DFT results

Q: What does GGA-PBEsol give for a F substitutional on O in TiO2 [Fd-3m] (6.25% F substitution) (remark: doubtful)?
A: The total magnetization of the cell is 0.407 Bohr magnetons and the highest spin moment of any atom is 0.078 Bohr magnetons.

Task: estimate the SCAN result for the neutral Sb vacancy in Al3PAsSb [Cm] (36 atoms/cell).
Answer: total magnetization of the cell 1 Bohr magnetons and highest spin moment of any atom 0.118 Bohr magnetons

Q: What does LDA give for Zn substituting for Ga in ScInGa2O6 [P-3m1] (1 in 6)?
A: The total magnetization of the cell is 1 Bohr magnetons and the highest spin moment of any atom is 0.244 Bohr magnetons.

Q: What does HSE06@PBE give for the neutral I vacancy (site 2 of 4) in La3Cs3Si2I4 [Cc] (24 atoms/cell)?
A: The total magnetization of the cell is 1 Bohr magnetons and the highest spin moment of any atom is 0.061 Bohr magnetons.

Q: What does PW91 give for neutral interstitial N in ScN [I4/mmm] (-3% biaxial strain in the (001) plane, 32-atom supercell)?
A: The total magnetization of the cell is 1.074 Bohr magnetons and the highest spin moment of any atom is 0.260 Bohr magnetons.

Q: What does SCC-DFTB+LJ (tight binding) give for a neutral C vacancy (site 2 of 2) in C [R-3m] (36-atom cell) (remark: doubtful: the moment doesn't fit the electron count, so bands are partly filled on this k-mesh)?
A: The total magnetization of the cell is 1.548 Bohr magnetons and the highest spin moment of any atom is 0.390 Bohr magnetons.

Q: What does GGA-PBEsol give for a Ta substitutional on Zr in TiZrSr2O6 [I4/m] (1 out of 4) (remark: doubtful)?
A: The total magnetization of the cell is 0.248 Bohr magnetons and the highest spin moment of any atom is 0.040 Bohr magnetons.

Q: What does PBE+D2 give for a Si substitutional on Ga (site 4 of 4) in ordered GaTe0.25Se0.75 [P3m1] (25% Si substitution) (remark: doubtful)?
A: The total magnetization of the cell is 0.109 Bohr magnetons and the highest spin moment of any atom is 0.022 Bohr magnetons.

Q: What does GGA-PBEsol give for the neutral Ti vacancy (site 2 of 2) in Ti2HfGeO8 [Cmm2] (24 atoms/cell) (remark: doubtful: the moment doesn't fit the electron count, so bands are partly filled on this k-mesh)?
A: The total magnetization of the cell is 3.555 Bohr magnetons and the highest spin moment of any atom is 0.668 Bohr magnetons.

Q: What does WC give for the neutral Cl vacancy in LiCl [Immm] (+1.5% biaxial strain in the (110) plane, 54-atom supercell)?
A: The total magnetization of the cell is 1 Bohr magnetons and the highest spin moment of any atom is 0.139 Bohr magnetons.

Q: What does GGA-PBE give for the neutral Lu vacancy in CdLu2S4 thiospinel (28 atoms/cell) (remark: doubtful: the moment doesn't fit the electron count, so bands are partly filled on this k-mesh)?
A: The total magnetization of the cell is 2.202 Bohr magnetons and the highest spin moment of any atom is 0.233 Bohr magnetons.

Q: What does GGA-PBEsol give for a neutral Zn vacancy (site 2 of 4) in 8H-ZnS [P63mc] (48-atom cell) (remark: doubtful: the moment doesn't fit the electron count, so bands are partly filled on this k-mesh)?
A: The total magnetization of the cell is 0.819 Bohr magnetons and the highest spin moment of any atom is 0.089 Bohr magnetons.

Q: What does r2SCAN+rVV10 give for the neutral F vacancy (site 3 of 4) in PdCuNa4F8 [P-1] (28 atoms/cell)?
A: The total magnetization of the cell is 3 Bohr magnetons and the highest spin moment of any atom is 0.762 Bohr magnetons.

Task: estimate the r2SCAN+rVV10 result for N substituting for O (site 4 of 4) in GeSi3O8 [P2/m] (6.25% N).
Answer: total magnetization of the cell 1 Bohr magnetons and highest spin moment of any atom 0.599 Bohr magnetons

Q: What does GGA-PBEsol give for W substituting for Nb in Li2TaNbO6 [R-3] (1 in 4) (remark: doubtful)?
A: The total magnetization of the cell is 0.005 Bohr magnetons and the highest spin moment of any atom is 0.001 Bohr magnetons.

Q: What does GGA-PBEsol give for N substituting for O (next to 2 Mg) in Mg2CdZnS2O2 [Pm] (12.5% N)?
A: The total magnetization of the cell is 0.999 Bohr magnetons and the highest spin moment of any atom is 0.438 Bohr magnetons.

Task: estimate the LDA result for a neutral Li interstitial in willemite-II Si3N4 [I-43d] (28-atom cell) (remark: doubtful).
Answer: total magnetization of the cell 0.024 Bohr magnetons and highest spin moment of any atom 0.000 Bohr magnetons

Q: What does GGA-PBE give for a neutral W vacancy in WO3 [P4/nmm] (32-atom cell) (remark: doubtful)?
A: The total magnetization of the cell is 4 Bohr magnetons and the highest spin moment of any atom is 1.994 Bohr magnetons.

Task: estimate the GGA-PBE result for N substituting for O (4-fold site) in Pt3PO4F3 [R3] (25% N).
Answer: total magnetization of the cell 1 Bohr magnetons and highest spin moment of any atom 0.169 Bohr magnetons

Task: estimate the revPBE result for a F substitutional on O (site 2 of 6) in ZnHgSeSO8 [Pm] (1 out of 16).
Answer: total magnetization of the cell 0.926 Bohr magnetons and highest spin moment of any atom 0.137 Bohr magnetons

Task: estimate the r²SCAN result for a N substitutional on O (site 1 of 4) in ZrHfSi2O8 [P-4m2] (6.25% N substitution).
Answer: total magnetization of the cell 0.999 Bohr magnetons and highest spin moment of any atom 0.590 Bohr magnetons

Task: estimate the PBE+D3 result for a Pb substitutional on In (site 2 of 2) in AlGaIn2O6 [R3] (1 out of 8) (remark: doubtful).
Answer: total magnetization of the cell 0.926 Bohr magnetons

Task: estimate the GGA-PBE result for a Fe substitutional on Co in half-Heusler BiCoZr (25% Fe substitution).
Answer: total magnetization of the cell 1 Bohr magnetons and highest spin moment of any atom 1.266 Bohr magnetons

Q: What does r²SCAN give for a P substitutional on S in SrS2 [I4/mcm] (1 out of 16) (remark: doubtful)?
A: The total magnetization of the cell is 1 Bohr magnetons.